crystal	space group	system	functional	remark	result
the reaction SiClI2* → SiClI* + I* on Co/Si-terminated CoSi2(110)	-	-	harmonic transition-state theory on optB88-vdW//rev-vdW-DF2	the same calculation in rev-vdW-DF2 missed its lab check on barriers; the saddle has no imaginary mode on a rigid slab	log10 of the forward rate constant in s⁻¹ at 200 °C 11.2; log10 of the forward rate constant in s⁻¹ at 300 °C 11.4; log10 of the forward rate constant in s⁻¹ at 400 °C 11.6; log10 of the reverse rate constant in s⁻¹ at 300 °C, per site at unit coverages 9.6
gas-phase dissociative electron attachment e⁻ + SiF3(OSiMe3) → SiF2(OSiMe3)⁻ + F	-	-	CCSD(T)//ωB97X-D3(BJ)	not checked against measurements	thermodynamic threshold energy at 0 K 5.03 eV
cubic diamond (carbon)	-	Ir(C) defect, total magnetic moment 1 μB for q = 0 and 0 μB for q = -1	HSE06	such barriers missed their lab check, and real ones can be far lower	electron capture barrier from Marcus theory (initial charge state 0) 0.58 eV
an extra K atom in amorphous W64B20N16	-	relaxed from the largest voids, mean over sites	r2SCAN	not checked against measurements; a learned potential made the glass	solution energy with bulk potassium as the reference state 4.39 eV
ZrO2 in the tetragonal P42/nmc structure with Sc replacing 12.5% of the cations, charge-balanced by vacancies on 3.12% of the O sites	-	0% biaxial strain relative to the polar phase's (111) plane, lowest-energy orientation for this phase, one Zr28Sc4O62 SQS cell	r2SCAN	the same calculation in r2SCAN+rVV10 missed its lab check; the polar phase is strongly distorted	relative energy (polar Pca2_1 film = 0) -3.6 meV per formula unit
V_In close to the interface of HfO2 and In-terminated InAs(001)	-	within the InAs layer, 1.0 Å from its lower (001) face (cation-terminated) adjoining HfO2 at interface 2, first shell 2 As + 2 O	HSE06	one site in one model; the defect moves or rebonds away from this site	net magnetic moment (spin only) in charge state 0 1 Bohr magnetons; shortest O-As internuclear distance across the vacancy with the defect in charge state 0 1.77 Å; Hirshfeld spin moment of the In atom carrying the most spin, charge state 0 0.28 Bohr magnetons
RuCl4 on C2H5-precovered Ru(0001) (4.9 C2H5/nm²)	-	1.02 nm² surface supercell	rev-vdW-DF2	the layer rearranges into a higher form than its reference, and a lower one may exist; the layer has a lower arrangement that the search missed; the search may have missed a lower arrangement of the layer	Bader charge on the adsorbate (net) -1.14 e; work function change upon adsorption, ΔΦ 0.88 eV; largest harmonic frequency of the adsorbed species 344 cm^-1
Ga_Hf defect near the interface between amorphous HfO2 and the amorphous In3GaZn2O8 beneath it	-	within a-HfO2, 1.2 Å beyond interface 2, first shell of 6 O	HISS	one site in one model; involves a charge at which the stack's own anions bond to each other; the same calculation in HSE06 missed its lab check	Fermi level above the amorphous In3GaZn2O8 VBM at which charge states +1 and -1 have equal formation energy 2.25 eV
cobalt monosilicide	P213	Br(i) diffusion, on the way Br takes a site of Co and pushes that atom out, at the highest saddle for diffusion in three dimensions, Br next to 2 Co and 3 Si, host Co/Si displaced off the lattice sites	r2SCAN	rough, from a coarse k-mesh	relaxation volume ΔV_rel 31.4 Å3
hydroxylated monoclinic HfO2(-111), with 2.3 terminal OH and 2.3 bridging OH per nm²	-	band of the symmetric Mo-F stretch of F bonded to Mo (one mode per cell) at the reacting site after the step O-H* + MoF6 → O-MoF5* + HF, 1.3 nm² cell	PBEsol	such values missed their lab check in r2SCAN+rVV10; other bonds also changed, which the equation doesn't show; the product may have lower forms	band position (harmonic approximation) 692 cm^-1
amorphous 3:1:1 indium-gallium-zinc oxide	-	O atom (bonded to 2 In and 1 Ga at 1.83 to 2.25 Å), sample 5, generated by quenching, no defect introduced	r2SCAN	such values missed their lab check; a learned potential made the glass	¹⁷O C_Q -5.44 MHz; quadrupole asymmetry parameter η 0.24
dissociation of adsorbed HCOOH into adsorbed COOH and H on Rh(111) with 1.9 preadsorbed Cp ligands per nm²	-	1.57 nm² surface supercell	r2SCAN+rVV10//rev-vdW-DF2	the same calculation in rev-vdW-DF2 missed its lab check on clean surfaces' barriers; the slab's lower magnetic state isn't used	reverse activation energy relative to the separately adsorbed products 1.27 eV
beta-silicon nitride	P63/m	(V(N)–Al(Si)) defect complex, charge -1, Cs symmetry, local vibrational mode: the 2nd highest of 2, mostly of atoms other than the defect's Al, in a phonon gap	RPBE at r2SCAN's lattice	its lab check passed, but had no case like this	harmonic wavenumber ν̃ 823 cm^-1
Cr on free-standing pristine 1L 1H-WSe2 under +6% biaxial strain (tensile)	-	-	RPBE on r2SCAN+rVV10 geometries	not checked against measurements; the top is a crossing of two electronic states	penetration barrier through the sheet from the most stable site 1.38 eV
homogeneous gas reaction in which RuCl4 and SiH2Cl2 swap ligands to yield RuHCl3 and SiHCl3	-	-	ωB97X-D3(BJ)	a ground state's spin is unsure	molar reaction entropy Δ_rS at T = 298 K and p = 1 bar 4.7 J/(mol K); reaction zero-point energy change ΔE_ZPE 1.2 kJ/mol
amorphous 2:1:3 indium-gallium-zinc oxide	-	O atom (bonded to 4 In; 3.78 Å from the defect) at an O vacancy holding one H (charge -1; as H on metal; the missing O was bonded to 1 In and 2 Zn; nearest metals Zn at 1.2 Å, In at 1.8 Å, Zn at 2.0 Å, Zn at 3.2 Å and Zn at 3.3 Å)	r2SCAN	such values missed their lab check; a learned potential made the glass; it may ionize in a larger cell; metals trap two of the electrons, and in HSE06 such forms are almost never as stable as charge +1	¹⁷O C_Q -3.24 MHz; quadrupole asymmetry parameter η 0.55